First-principles data

## free pair of neutral potassium and iron atoms, lowest electronic state found, relative to the separate atoms
scalar-relativistic r2SCAN results
remark: not checked against measurements
pair interaction energy at an interatomic distance of 0.5 Å: 951.0 eV
pair interaction energy at an interatomic distance of 0.6 Å: 529.0 eV
pair interaction energy at an interatomic distance of 0.7 Å: 287.9 eV
pair interaction energy at an interatomic distance of 0.8 Å: 166.0 eV
pair interaction energy at an interatomic distance of 0.9 Å: 102.4 eV
pair interaction energy at an interatomic distance of 1 Å: 65.92 eV

## adsorbed SiH₂I on the Si-terminated (011) facet of PtSi (axes chosen so that b < a < c)
rev-vdW-DF2 results
shortest Si-Si bond length at the adsorbate/surface interface: 2.34 Å
r(Si–H) within the adsorbate: 1.49 Å
r(Si–I) within the adsorbate: 2.51 Å

## gaseous HfCl(OEt), name: chloro(ethoxo)hafnium
ωB97X-D3(BJ) results
zero-point energy correction: 1.947 eV

## amorphous In-Ga-Zn oxide (In:Ga:Zn = 3:1:1), O atom (bonded to 3 In; 2.51 Å from the defect) at interstitial H (charge +1; as a hydroxyl; nearest metals In at 2.6 Å, In at 2.7 Å, Zn at 2.9 Å, In at 2.9 Å and In at 3.1 Å)
LAK on r2SCAN geometries results
remark: such values missed their lab check; a learned potential made the glass
¹⁷O quadrupolar coupling constant C_Q: 4.30 MHz

## F-terminated α-Al₂O₃(0001) (10.2 F/nm²), ligand transfer F* + HCl → Cl* + HF, which hands Cl to a top Al atom (originally bonded to 2 O and 2 F), 1.37 nm² cell
ωB97M-V//r2SCAN+rVV10 results
remark: r2SCAN+rVV10 missed its lab check on barriers; no saddle was found; the starting site has a lower form
reaction barrier with respect to the adsorbed reactant: 0.54 eV
max_(i<j) (Ej − Ei) along the reaction path, including desorption: 0.54 eV

## bare W(110), Mo atom (in Cl4Mo; bonded to 4 Cl, and to 2 W of the surface) of the adsorbed product of the step MoCl5 → MoCl4* + Cl*, coverage 0.88 per nm²
RPBE ΔSCF on r2SCAN+rVV10 geometries results
remark: its lab check passed, but had no case like this; its calibration, in a metal, may not carry over; the product may have lower forms; less sure for a transition metal in a compound
molybdenum 3d5/2 electron binding energy below the Fermi level after calibration against a single experimental peak: 227.78 eV

## YSi [Cmcm, orthorhombic], stoichiometric crystal
RPBE + transition-state theory with r2SCAN vibrations results
remark: the same calculation in r2SCAN missed its lab check on diffusion in compounds; a lower path may exist
activation energy for net-transport (non-tracer) diffusion of Si along the c axis at 300 °C: 2.75 eV
log10 D_Si (cm²/s) at 100 °C, ∥ c, net transport, not tracer: -38.2
log10 D_Si (cm²/s) at 300 °C, ∥ c, net transport, not tracer: -25.3
log10 D_Si (cm²/s) at 400 °C, ∥ c, net transport, not tracer: -21.7

## the aqueous equilibrium [Au(H2O)4]³⁺ + C3H3N2⁻ ⇌ [Au(C3H4N2)(OH)(H2O)2]²⁺ + H2O, ligand, in any protonation state: imidazole
PBE0-D3(BJ)/SMD//B3LYP-D4 with no outer waters results
remark: the same calculation in ωB97M-V/SMD missed its lab check; the method's mean absolute error on like measurements is 8.8 log units
log10 K_assoc at T = 25 °C: 56.6

## beta-Ga₂O₃ [C2/m, monoclinic], Cu_Ga defect, charge 0, spin 1, on the Ga site with 6 O at a mean 2.00 Å, about Cs symmetry, nucleus: O with 3 Ga at 1.87 to 2.07 Å and 1 Cu at 2.05 Å, 2.05 Å from the atom with the most spin, mean of 2 alike
HSE06 results
¹⁷O A_iso: -24.2 MHz
¹⁷O dipolar hyperfine coupling T (A∥ = a_iso + 2T): -11.0 MHz
¹⁷O quadrupole coupling constant: -2.37 MHz
asymmetry parameter η: 0.56
local spin population from Voronoi analysis: 0.121 electrons
integrated s spin density inside the atomic PAW sphere: 0.006 electrons

## amorphous In-Ga-Zn-O (In:Ga:Zn = 5:1:3), Zn atom (with a share of the trapped electrons; neighbours O at 2.00, 2.05 and 2.46 Å; nearest metal Zn at 2.51 Å; 1.84 Å from the defect) at an O vacancy (charge 0; the missing O was bonded to 2 In and 2 Zn; nearest metals Zn at 1.7 Å, Zn at 1.8 Å, In at 2.4 Å, In at 2.7 Å and Zn at 2.7 Å)
LAK ΔSCF on r2SCAN geometries results
remark: not checked against measurements; a learned potential made the glass
Zn 2p XPS binding energy shift vs. the mean over Zn atoms in the defect-free film: 0.21 eV

## wurtzite ZnO [P63mc], interstitial Cu, charge +1, no free-carrier scattering, 1e20 defects/cm³, averaged over directions
PBEsol (partly with r2SCAN force constants) + T-matrix and Boltzmann transport results
remark: the same calculation in r2SCAN missed its lab check on dopants that give free carriers; the defect's scattering is probably a little low
κph at T = 200 K: 37.4 W/(m K)
κph at T = 400 K: 20.2 W/(m K)
κph at T = 600 K: 13.6 W/(m K)

## interstitial Ag impurity in a-Si:H with hydrogen concentration of 10 at.%, charge +1, mean over cells' lowest sites
r2SCAN results
remark: this method missed its lab check; a learned potential made the glass
dNN of Ag: 2.26 Å

## electron-impact dissociative attachment of PbF₃ gas forming PbF₂ and F⁻
ωB97M-V//ωB97X-D3(BJ) results
remark: not checked against measurements
thermochemical onset at 0 K: -1.89 eV

## the aqueous cleavage of the Si-N bond of Si(OPO(OH)2)(OH)2-NHSiH3 (a cluster model of nitride in phosphoric acid) by HF with H3O⁺, 3 further explicit waters, etchant at 1 mol/L, its parts already together, associative path
ωB97M-V/SMD//B3LYP-D4 results
remark: this method missed its lab check; ωB97M-V's Si-N barriers are far below those from measured etch rates
electronic part (gas phase) of the Gibbs activation barrier at 25 °C: 39.5 kJ mol⁻¹
continuum solvation component of the Gibbs free energy barrier at 25 °C: -15.9 kJ mol⁻¹
contribution of the zero-point energy change to the free energy of activation at 25 °C: -7.1 kJ mol⁻¹
thermal enthalpy term in the activation free energy at 25 °C: 0.5 kJ mol⁻¹
entropy correction (-TΔS) to the Gibbs activation energy at 25 °C: -1.2 kJ mol⁻¹

## Si(001)-2x1:H, reaction SnH4(g) + H* → SnH3* + H2(g) (exchange with a surface group; the two bonds swap partners) at a surface Ge atom next to Si, 2.36 nm² cell
transition-state theory on ωB97M-V//r2SCAN+rVV10 with a CCSD(T) cluster correction results
remark: not checked against measurements
log₁₀ of the rate of crossing the barrier from the gas, per free site, in s⁻¹, at p = 1 Torr and T = 400 °C: -11.8
log₁₀ of the rate of crossing the barrier from the gas, per free site, in s⁻¹, at p = 1 Torr and T = 600 °C: -8.3
log₁₀ of the rate of crossing the barrier from the gas, per free site, in s⁻¹, at p = 1 Torr and T = 800 °C: -6.1
log₁₀ of the rate of crossing the barrier from the gas, per free site, in s⁻¹, at p = 1 Torr and T = 1000 °C: -4.5
log10 of the rate constant in s⁻¹ from the adsorbed state at 400 °C: -4.1
log10 of the rate constant in s⁻¹ from the adsorbed state at 600 °C: -0.3

## monoclinic HfO₂, V_O defect, on the O site with 4 Hf neighbours at a mean 2.20 Å, net spin 1 μB at charge -1 and 2 μB at charge -2
HSE06 results
remark: the spin is unsure
ΔQ (-1/-2): 2.23 amu^½ Å
largest shift in atomic position between the relaxed -1 and -2 charge states: 0.16 Å

## dissociation of adsorbed BBB into B2* and B* on Al-terminated RuAl(100)
RPBE//rev-vdW-DF2 results
remark: the saddle has no imaginary mode on a rigid slab
energy barrier for the surface reaction from the adsorbed initial state: 1.96 eV

## glassy SiO₂, reaction Si-O + HF → Si-F + H-O of one molecule with one Si-O bond, at one 1.63 Å bond picked as typical, with the attacked Si bonded to 4 O, and the leaving O to 2 Si at an angle of 126° to the bond
PBE0-D3(BJ) on r2SCAN+rVV10 geometries results
remark: not checked against measurements; a learned potential made the glass
pre-reaction complex (PRC) formation energy from the free gas molecule and the empty glass host: -0.34 eV

## gas-phase dissociation MoO(OMe)⁺ → Mo(OMe) + O⁺
ωB97M-V//ωB97X-D3(BJ) results
remark: not checked against measurements
E_diss at 0 K: 12.78 eV

## fragmentation of an isolated SiCl(NH₂) molecule into SiCl⁻ and NH₂ upon electron attachment
B2GP-PLYP-D3(BJ)//ωB97X-D3(BJ) results
remark: not checked against measurements
thermochemical onset at 0 K: 3.29 eV

## Si₄₄N₆₂H₂₆ supercell representing amorphous SiN:H with 20 at% H, one NH3 molecule, at one cell's lowest site, centred 1.89 Å from the nearest atom of the undisturbed glass, closest contact H to N 1.78 Å
PBE0-D3(BJ) on r2SCAN+rVV10 geometries results
remark: not checked against measurements; the glass is a bond-switching model; for the intact gas, which may also react with the glass
ΔE_sol (free gas → dissolved state, negative if exothermic): -1.01 eV

## amorphous InGaZnO₄ cooled from the melt at 3 K/ps, O atom (bonded to 1 In and 2 Ga at 1.88 to 2.14 Å), defect-free, quenched sample 5
HSE06 on r2SCAN geometries results
remark: such values missed their lab check; a learned potential made the glass
¹⁷O quadrupolar coupling constant C_Q: 3.62 MHz

## gas-phase dissociative ionization e⁻ + SiEt2Cl → SiEt2 + Cl⁺ + 2 e⁻
B2GP-PLYP-D3(BJ)//ωB97X-D3(BJ) results
remark: not checked against measurements
thermochemical onset at 0 K: 16.72 eV

## wurtzite CoO(0001) with 5.7 bridging OH per nm² (a model of cobalt's native oxide), reaction [C6H6N]* + Ru(EtCp)2 → EtCp* + [C6H6N]Ru(EtCp) (Ru(EtCp)2 = bis(ethylcyclopentadienyl)ruthenium) at a full inhibitor layer of aniline (bound by aniline + OH* → C6H6N* + H2O; 3.6 per nm²), less one molecule per cell,, 1.40 nm² cell
rev-vdW-DF2//r2SCAN+rVV10 results
remark: not checked against measurements; this method nearly closes the oxide's gap
reaction energy to the fully separated products, referenced to the separated reactants: 2.88 eV

## breakdown of Hf(NH)Cl₃ already adsorbed on Hf/N-terminated HfN(100) into HfCl₃* and NH*
optB88-vdW//rev-vdW-DF2 results
remark: the same calculation in rev-vdW-DF2 missed its lab check; only an estimate, as no saddle converged
energy barrier for the surface reaction from the adsorbed initial state: 2.43 eV

## clean Cu(111), ordered monolayer of the thiol C12H23F3S (R-SH → RS* + ½ H2, R = 12,12,12-trifluorododecyl), 4.55 molecules per nm², 1 per cell
optB88-vdW on rev-vdW-DF2 geometries results
remark: not checked against measurements; without the metal adatoms that real thiolates bind
ΔE_rxn per molecule (vs uncoated surface + gas, negative if favourable): -2.54 eV

## gas-phase reaction CH3C(O)NCH2 → CH3CO + CH2N
a collision-limit estimate on r2SCAN-D4//PBE0-D3(BJ) with Lindemann falloff results
remark: not checked against measurements
upper bound on the rate constant as log10(k/s⁻¹), 300 °C, 100 Pa N₂: -7.7

## Pd₂Si [P-62m, hexagonal], F bound to the Si vacancy, the lowest of the inequivalent Si sites
PBEsol on rescaled r2SCAN geometries results
remark: not checked against measurements
log10 of the vacancy-to-host-atom ratio at which half of the fluorine is trapped at 100 °C: -12.5
log10 of the vacancy-to-host-atom ratio at which half of the fluorine is trapped at 400 °C: -7.2
log10 of the vacancy-to-host-atom ratio at which half of the fluorine is trapped at 800 °C: -4.8

## gaseous SbHCl, name: chlorohydridoantimony
ωB97M-V//ωB97X-D3(BJ) results
energy change of the cation on relaxation from the neutral geometry: -0.08 eV
anion energy change on optimisation from the neutral molecule's geometry: -0.12 eV

## the reaction CH3NCH* + O* → CH3NC* + OH* on Mo(321)
r2SCAN+rVV10//rev-vdW-DF2 results
remark: not checked against measurements
reaction energy at infinite separation of the adsorbed species: 0.39 eV

## O vacancy near the Al₂O₃/4H-SiC(0001) interface, 5.9 Å into the amorphous Al2O3 from interface 1, the Si face, (0001), of 4H-SiC against Al2O3, at a site bonded to 3 Al
HSE06 results
remark: one site in one model
net spin polarization N↑ − N↓ in charge state +2: 0.00 μ_B
minimum Al–Al distance across the vacancy (q = +2): 4.05 Å

## 3R-MoS₂ [R3m, rhombohedral], Niᵢ defect
HSE06 results
remark: a lower state may be missing; a further charge may be stable; this method missed its lab check
most positive stable charge state: 1 e
lowest stable net charge: 0.00 e